crystal	case	theory	remark	result
H-passivated Ge(111)	reaction SnH4(g) + H* → SnH3* + H2(g) (exchange with a surface group; the two bonds swap partners) at a surface Ge atom, A = 1.25 nm² per surface cell	r2SCAN+rVV10	not checked against measurements	pre-reaction adsorption energy, negative when bound -0.15 eV; overall reaction energy at the best site found, separated reactants to separated products -0.67 eV
clean Si(001)-(2×1) surface with one Ge substituted just below the reaction site	reaction BH3(g) → BH2* + H* (dissociative adsorption) at the two atoms of one dimer (bare Si and bare Si), A = 2.36 nm² per surface cell	r2SCAN+rVV10	not checked against measurements	pre-reaction adsorption energy, negative when bound -2.19 eV; ΔE_rxn from the separated reactants to the product -2.16 eV
α-cristobalite SiO2(101) with 4.9 Q3 silanols (single Si-OH) per nm²	reaction O-SiMe3* + NH2 → O-SiMe2(CH2)* + NH3 (hydrogen abstraction by a radical; following O-H* + SiMe3(NMe2) → O-SiMe3* + HNMe2; the grafted Si is bonded to one O of the surface), A = 1.63 nm² per surface cell	RPBE//r2SCAN+rVV10	not checked against measurements	pre-reaction adsorption energy, negative when bound -0.14 eV; reaction energy after desorption of the gaseous product, relative to the separated reactants -0.36 eV; energy of reaction from isolated reactants to adsorbed products, before any product desorbs -0.34 eV; energy cost of desorbing the gaseous product from the surface -0.03 eV
Si(100)-(2×1) with OH-Si-Si-H dimers, all oriented the same way along the row	reaction O-H* + GaMe3 → O-GaMe2* + CH4 (first ligand exchange), A = 1.18 nm² per surface cell	ωB97M-V//r2SCAN+rVV10	not checked against measurements	pre-reaction adsorption energy, negative when bound -0.93 eV; reaction energy after desorption of the gaseous product, relative to the separated reactants -1.64 eV; energy of reaction from isolated reactants to adsorbed products, before any product desorbs -1.53 eV
4H-SiC(000-1) with single-bilayer steps and hydrogen passivation everywhere but the reaction site	reaction SiCl2(g) + CH3* → CH2(SiHCl2)* (insertion in a surface bond) at a surface Si atom at a step's edge, co-adsorbed H on an adjacent Si, slab supercell with 2.62 nm² surface area per side	ωB97M-V//r2SCAN+rVV10	not checked against measurements	pre-reaction adsorption energy, negative when bound -0.61 eV; ΔE_rxn from the separated reactants to the product -1.80 eV
2×2 Al-adatom reconstruction of clean AlN(0001)	reaction NH3(g) → NH2* + H* (dissociative adsorption; NH2 goes to the Al rest atom and H to the Al adatom) at an adatom and the nearest rest atom (bare Al and bare Al), in-plane supercell area of 1.00 nm²	HSE06-D3(BJ)//r2SCAN+rVV10	not checked against measurements	reactant Ead (negative for exothermic adsorption) -2.20 eV; ΔE_rxn (separated reactants → product) -2.10 eV
hydroxylated monoclinic HfO2(001), with 7.6 bridging OH per nm²	reaction O-Hf(C5H5)(NMe2)2* + H2O → O-Hf(C5H5)(NMe2)(OH)* + HNMe2 (co-reactant's ligand exchange; following O-H* + HfCp(NMe2)3 → O-Hf(C5H5)(NMe2)2* + HNMe2; the grafted Hf is bonded to two O and one OH of the surface), 1.06 nm² cell	r2SCAN+rVV10	not checked against measurements	pre-reaction adsorption energy, negative when bound -0.98 eV; reaction energy after desorption of the gaseous product, relative to the separated reactants -0.48 eV; overall reaction energy at the best site found, separated reactants to separated products -1.33 eV; energy of reaction from isolated reactants to adsorbed products, before any product desorbs -1.34 eV; energy cost of desorbing the gaseous product from the surface 0.86 eV
fluorinated α-Al2O3 (0001) surface with an F coverage of 15.3 nm⁻²	ligand transfer F* + SiHCl(CH3)2 → Cl* + SiHF(CH3)2, which hands Cl to a top Al atom (originally bonded to 3 O and 3 F), surface area of 1.37 nm² per cell	HSE06-D3(BJ)//r2SCAN+rVV10	not checked against measurements	binding energy of the reactant on the surface before reaction (negative if bound) -0.38 eV; reaction energy from the separated reactants to the separated products, in the surface's lowest form found 0.65 eV
clean Si(001)-(2×1) with a single substitutional Sb in the top layer, at the nearest equivalent site not directly bonded to the reaction site	reaction AsH3(g) → AsH2* + H* (dissociative adsorption) at the two atoms of one dimer (bare Si and bare Si), A = 2.36 nm² per surface cell	HSE06-D3(BJ)//r2SCAN+rVV10	not checked against measurements	pre-reaction adsorption energy, negative when bound -1.16 eV; ΔE_rxn from the separated reactants to the product -2.67 eV
hydroxylated MgO(111), with 13.1 bridging OH per nm²	reaction O-H* + Hf(NMe2)4 → O-Hf(NMe2)3* + HNMe2 (first ligand exchange), 0.91 nm² cell	ωB97M-V//r2SCAN+rVV10	not checked against measurements	pre-reaction adsorption energy, negative when bound -1.11 eV; reaction energy after desorption of the gaseous product, relative to the separated reactants -2.16 eV; overall reaction energy at the best site found, separated reactants to separated products -2.21 eV; energy of reaction from isolated reactants to adsorbed products, before any product desorbs -2.10 eV
adsorbate-free wurtzite ZnO(10-10)	ligand transfer O* + NbF5 → O-NbF4* + F*, which hands F to a top Zn atom (originally bonded to 3 O), surface area of 1.34 nm² per cell	rev-vdW-DF2//r2SCAN+rVV10	not checked against measurements	binding energy of the reactant on the surface before reaction (negative if bound) -2.35 eV; ΔE from the separated reactants to the product -2.07 eV
Ru(0001), with a quarter layer of O in hcp hollows (2×2)	reaction TiCl4 → TiCl3* + Cl* (dissociative adsorption), 1.01 nm² cell	RPBE//r2SCAN+rVV10	not checked against measurements	pre-reaction adsorption energy, negative when bound -0.39 eV; ΔE_rxn from the separated reactants to the product -0.13 eV; E(product, best site found) − E(separated reactants) -0.47 eV
bare Ir(111) surface	reaction BH3 → BH2* + H* (dissociative adsorption), A = 1.02 nm² per surface cell	rev-vdW-DF2//r2SCAN+rVV10	not checked against measurements	pre-reaction adsorption energy, negative when bound -2.54 eV
HfF4(100) with one added HfF4 unit	ligand transfer F* + SiHCl(CH3)2 → Cl* + SiHF(CH3)2, which hands Cl to the added Hf atom (originally bonded to 6 F), 1.52 nm² cell	ωB97M-V//r2SCAN+rVV10	not checked against measurements	binding energy of the reactant on the surface before reaction (negative if bound) -0.78 eV; ΔEr from isolated reactants to desorbed products -0.14 eV; energy of reaction from the isolated reactants to the adsorbed products, without desorption -0.93 eV; desorption energy of the gaseous reaction product 0.79 eV